Computed values

We ran vdW-DF-cx on hafnium zirconium tantalum silicide (HfZrTa₂Si₂) in I4mm, No. 107 and found that its density of states within about 0.2 eV of the Fermi level is 0.493 states/eV per atom.